| compound | symmetry | system | theory | density of electronic states g(E) within roughly 0.4 eV on either side of the Fermi level [states/eV per atom] |
|---|---|---|---|---|
| CuC5As3H4S | #4 | at p = 4 GPa | PBE+D3(BJ) | 0.156 |